Calculated properties

formula  space group  system  functional  remark  pairwise interaction energy ΔE_int (positive = repulsive) [eV]
LaTi7Ni4  Cm  close pair  r2SCAN+SOC  doubtful: it includes the strain energy of another functional's geometry  -0.880
V9Zn2Si16  No. 1  dopants on mutually distant sites  r2SCAN  doubtful  0.198
Cd9Al2Zn13O24  No. 157  middle one of the dopant pairs  LDA  doubtful: it includes the strain energy of another functional's geometry  1.025
SrMo6PS7  No. 148  dopants on mutually distant sites  HSEsol  doubtful: it includes the strain energy of another functional's geometry  -0.078